Calculated properties

Formula  Space group  System  Functional  Remark  Result
FeIr2 intermetallic  C2/c, No. 15  -  r²SCAN  -  DOS within ~0.4 eV of E_F 0.952 states/eV per atom; max. atomic spin moment m_s 3.180 μB
Au4Cu2LiZn2 intermetallic  C2/m, No. 12  -  vdW-DF3-opt1  -  DOS within ~0.4 eV of E_F 0.260 states/eV per atom; mixing energy relative to Au4Cu2Zn3 and Au4Cu2Li3 in the C2/m structure -12.49 meV atom⁻¹
Fe2Ru3CoAl6 intermetallic  Amm2, No. 38  -  PET-OMat-S (machine-learned potential)  -  speed of sound (shear waves, polycrystal) 3.402 km/s; Θ_D (elastic) 484.1 K
niobium germanide (Nb3Ge2)  P4/mbm, No. 127  (100)-oriented surface, 13.6 Å thick layer  GGA-PBEsol  -  surface energy per unit area 2.34 J m-2
silver tin antimonide (AgSn5Sb4)  I4/mmm, No. 139  (100)-oriented surface, 12.0 Å thick layer  HISS  -  computed band gap E_g 0.00 eV
Ga2AlB2P5  Cm, No. 8  (010)-oriented surface, 3.5 Å thick layer  HSE  -  computed band gap E_g 2.38 eV
Ge5Si2C  Cmm2, No. 35  neutral germanium on the carbon site (Ge_C), 32 atoms per supercell, pure elements as reference  GGA-PBEsol  -  formation enthalpy -2.12 eV
CrSb3SeS7  R3m, No. 160  -  mBEEF  doubtful: it includes the strain energy of another functional's geometry  ΔH_f -0.30 eV/atom
NiAs-type titanium(II) selenide  -  germanium replacing titanium (Ge_Ti), substitution level 1/18  r²SCAN  -  energy of substitution 3.51 eV
AgAlSTe  Cc, No. 9  -  HSE  -  computed band gap E_g 2.43 eV
Ir5Al6 intermetallic  Immm, No. 71  -  GGA-PBEsol  -  cell volume per atom 14.2 A^3/atom
Si3CGe2  Cm, No. 8  neutral silicon vacancy (V_Si) (site 3 of 3), supercell of 36 atoms  r²SCAN  -  DOS within ~0.4 eV of E_F 0.160 states/eV per atom
gold  -  substitutional rhodium (Rh_Au), substitution level 1/27  r²SCAN  -  unit-cell parameter a 4.113 Å; ⟨d⟩ from the doped site to its 12 NNs 2.881 Å; per-atom volume change ΔV/V_0 -0.752 %
CrB-type YGe  Cmcm, No. 63  (100)-oriented surface, 8.5 Å thick layer  r²SCAN  -  mean distance to the closest neighbouring atom 2.788 Å; slab thickness d between the centres of the outermost atoms 6.496 Å; minimum nearest-neighbour distance 2.531 Å
NbSe2I2  C2/m  sheet, 1 layer  HSE12  -  ionization energy 5.99 eV
Rh2Sn3 intermetallic  P63/mmc, No. 194  (11-20)-oriented surface, 6.3 Å thick layer  HSE  -  DOS within ~0.2 eV of E_F 0.470 states/eV per atom
rock-salt calcium monoselenide  -  -  PET-MAD-S 1.6 (machine-learned potential)  -  cell volume per atom 26.2 A^3/atom
ZrTaAg intermetallic  P4/nmm, No. 129  -  r²SCAN  -  computed band gap E_g 0.00 eV
TiSi3TaC5  P3m1, No. 156  neutral lithium interstitial (Li_i), 40 atoms per supercell, pure elements as reference  LDA  doubtful: it includes the strain energy of another functional's geometry  formation enthalpy 0.23 eV
Sr3Si5  P31m  neutral H interstitial, 24-atom cell  r2SCAN+SOC  -  DOS within ~0.4 eV of E_F 0.284 states/eV per atom
La2Pt3HfGe4  C222  As substituting for Ge (site 1 of 3), 1 in 12  PET-OMat-S (machine-learned potential)  -  energy of substitution 0.11 eV
hafnium zirconium titanium sulfide (HfZrTi2S8)  C2/m, No. 12  sheet, 2 monolayers  rVV10  -  hole conductivity effective mass (directional harmonic mean) 0.240 m₀
Zn4SeTe3  P3m1, No. 156  -  vdW-DF-cx  -  ΔH_f -0.43 eV/atom
AgZnGaSe3  Cm  -  GGA-PBEsol  -  DOS within ~0.4 eV of E_F 0.054 states/eV per atom
Ta3Nb4Co6 intermetallic  R-3m, No. 166  -  r²SCAN  -  cell volume per atom 14.1 A^3/atom
yttrium indium sulfide (Y4InS3)  I4/mmm, No. 139  -  WC  -  DOS within ~0.4 eV of E_F 0.301 states/eV per atom
NiAg2Cu5  Pmmm  Pt substituting for Cu (next to 2 Ag and 10 Cu), 1 in 20  TASK  -  DOS within ~0.4 eV of E_F 0.380 states/eV per atom
AuCu2 intermetallic  I4/mmm, No. 139  (110)-oriented surface, 10.8 Å thick layer  HSE  doubtful: it includes the strain energy of another functional's geometry  surface energy per unit area 1.07 J m-2
Ag3SiTe4  Pmn21, No. 31  -  GGA-PBEsol  without LO-TO splitting  highest optical phonon frequency at Γ 323 cm^-1
SrPd12  Immm  -  r²SCAN  -  unit-cell parameter a 5.231 Å; length of lattice vector b 9.098 Å; unit cell dimension c 9.099 Å
SrYAgSTe2  Cmcm, No. 63  -  DD-r2SCANH  -  computed widest DOS gap near the Fermi level E_F 2.011 eV; computed E_LUMO − E_HOMO 2.011 eV
Au3Ag2In intermetallic  P2/m, No. 10  (001)-oriented surface, 6.4 Å thick layer  r²SCAN  -  surface energy per unit area 0.78 J m-2